Calculated properties

MN15-L gives Nb<sub>2</sub>CuCS<sub>2</sub> [P3m1] (external pressure of 2.5 GPa) an electronic density of states near the Fermi level (within about 0.2 eV) of 0.245 states/eV per atom.
WC predicts that Sr<sub>2</sub>CuO<sub>3</sub> [Immm] has an electronic density of states near the Fermi level (within about 0.2 eV) of 0.118 states/eV per atom.
PBEsol gives Ta<sub>2</sub>Nb<sub>3</sub>CN<sub>4</sub> [P-6m2] an electronic density of states near the Fermi level (within about 0.2 eV) of 0.294 states/eV per atom, a G<sub>H</sub> of 215.4 GPa, a VRH-averaged elastic modulus E of 532.2 GPa, a second-order elastic constant C<sub>11</sub> of 590.5 GPa, a second-order elastic constant C<sub>12</sub> of 228.5 GPa and a second-order elastic constant C<sub>13</sub> of 141.1 GPa.
HISS+SOC predicts that NbRu<sub>2</sub>CN<sub>2</sub> [Amm2] has an electronic density of states near the Fermi level (within about 0.2 eV) of 0.250 states/eV per atom.
LDA predicts that ZnSe [P6<sub>3</sub>/mmc] has an electronic density of states near the Fermi level (within about 0.2 eV) of 0.162 states/eV per atom and an avg. Fermi velocity v<sub>F</sub> of 3.886 10⁵ m/s.
PBEsol predicts that NbO [P4/nmm] has an electronic density of states near the Fermi level (within about 0.2 eV) of 0.706 states/eV per atom and an avg. Fermi velocity v<sub>F</sub> of 3.666 10⁵ m/s.
HSE06 predicts that MoCu<sub>2</sub>Al [P2/m] (at the lattice parameters of TiCu<sub>2</sub>Al) has an electronic density of states near the Fermi level (within about 0.2 eV) of 0.387 states/eV per atom.
r2SCAN gives VP2 [C2/m] (-0.8% uniaxial strain along [001]) an electronic density of states near the Fermi level (within about 0.2 eV) of 0.125 states/eV per atom, an E(ε) − E(0) of 0.888 meV atom⁻¹ and a stress along the uniaxial loading direction (positive for tension) of -2.664 GPa.
LAK predicts that TiOsTl<sub>2</sub> [F-43m] has an electronic density of states near the Fermi level (within about 0.2 eV) of 0.807 states/eV per atom and an avg. Fermi velocity v<sub>F</sub> of 3.227 10⁵ m/s.
HSE06 gives LaRu2B2 [I4/mmm] an electronic density of states near the Fermi level (within about 0.2 eV) of 0.267 states/eV per atom.
LDA predicts that SnSTe [C2/m] (+1.6% biaxial strain in the (100) plane, other dimensions held) has an electronic density of states near the Fermi level (within about 0.2 eV) of 0.287 states/eV per atom, an E(ε) − E(0) of 4.749 meV atom⁻¹ and an average in-plane normal stress (+ tensile, − compressive) of 1.746 GPa.
r2SCAN predicts that ZrPt<sub>2</sub> [I4/mmm] has an electronic density of states near the Fermi level (within about 0.2 eV) of 0.503 states/eV per atom, an avg. Fermi velocity v<sub>F</sub> of 4.004 10⁵ m/s, a direction-averaged Drude plasma frequency of 4.330 eV, an ab-plane unscreened plasma frequency of 4.531 eV, a bare c-axis plasma frequency ω<sub>p</sub>,c of 3.897 eV and a directionally averaged resistivity–mean free path product of 14.92 10⁻¹⁶ Ω m².
PBEsol predicts that FeAu3 [I4/mmm] has an electronic density of states near the Fermi level (within about 0.2 eV) of 0.806 states/eV per atom, an avg. Fermi velocity v<sub>F</sub> of 3.477 10⁵ m/s, a spin polarization ratio near the Fermi energy of -63.87 %, a G<sub>H</sub> of 32.25 GPa, a VRH-averaged elastic modulus E of 91.06 GPa and a second-order elastic constant C<sub>11</sub> of 194.8 GPa.
HSEsol predicts that Ti2AgPdGa2 [P-6m2] (at 12 GPa) has an electronic density of states near the Fermi level (within about 0.2 eV) of 0.429 states/eV per atom.
PBEsol gives Ti2SSe3 [Pm] (+3% uniaxial strain along [100]) an electronic density of states near the Fermi level (within about 0.2 eV) of 0.264 states/eV per atom.
vdW-DF3-opt2 predicts that CaScCu<sub>2</sub>Si<sub>2</sub> [P-3m1] has an electronic density of states near the Fermi level (within about 0.2 eV) of 0.424 states/eV per atom.
PBEsol predicts that CaLaAgGa [F-43m] (at the lattice parameters of CaLaCuGa) has an electronic density of states near the Fermi level (within about 0.2 eV) of 0.649 states/eV per atom and an avg. Fermi velocity v<sub>F</sub> of 4.542 10⁵ m/s.
LDA gives BaPd3Ga2 [P6/mmm] an electronic density of states near the Fermi level (within about 0.2 eV) of 0.260 states/eV per atom.
optB88-vdW predicts that Hf<sub>2</sub>ZrSeTe<sub>5</sub> [P3m1] (external pressure of 6 GPa) has an electronic density of states near the Fermi level (within about 0.2 eV) of 0.259 states/eV per atom.
LDA predicts that VMoN [P31m] (at the lattice parameters of TiMoN) has an electronic density of states near the Fermi level (within about 0.2 eV) of 0.858 states/eV per atom.
AM05 gives W<sub>2</sub>CoPt [Pmm2] an electronic density of states near the Fermi level (within about 0.2 eV) of 0.575 states/eV per atom and an avg. Fermi velocity v<sub>F</sub> of 4.492 10⁵ m/s.
LDA gives HfTiAu<sub>2</sub> [P4mm] (external pressure of 10 GPa) an electronic density of states near the Fermi level (within about 0.2 eV) of 0.481 states/eV per atom and an avg. Fermi velocity v<sub>F</sub> of 4.633 10⁵ m/s.
rev-vdW-DF2 predicts that BaCuGaGe<sub>2</sub> [I-4m2] has an electronic density of states near the Fermi level (within about 0.2 eV) of 0.290 states/eV per atom.
PBEsol gives SrZrCu<sub>2</sub>Zn<sub>2</sub> [P-3m1] (at the lattice parameters of SrZrPt<sub>2</sub>Zn<sub>2</sub>) an electronic density of states near the Fermi level (within about 0.2 eV) of 0.673 states/eV per atom, a direction-averaged Drude plasma frequency of 4.137 eV, an ab-plane unscreened plasma frequency of 4.896 eV, a directionally averaged resistivity–mean free path product of 14.16 10⁻¹⁶ Ω m² and a basal-plane resistivity scaling figure of merit (ρ<sub>0λ</sub>) of 10.40 10⁻¹⁶ Ω m².